Q: What does r2SCAN give for the neutral O vacancy in CsIr₂O₆ (Fd-3m) (oxygen chemical potential at its upper limit)?
A: The defect formation enthalpy ΔHf is 2.02 eV.

Q: What does r2SCAN give for La₂Ni₂Se (Cmmm)?
A: The computed bandgap is 0.00 eV.

Q: What does r2SCAN give for Ag₂AlO₂ (R-3m)?
A: The cell volume per atom is 11.7 A^3/atom.

Task: estimate the r2SCAN result for IrAg₅₃Au₆Zn₂₀ (R3m).
Answer: crystallographic density Dx 10.57 g/cm^3, signed distance to the hull of all other phases (positive above) 53 meV per atom, cohesive energy Ec 2.63 eV/atom and electronic DOS g(EF) 0.32 per eV per atom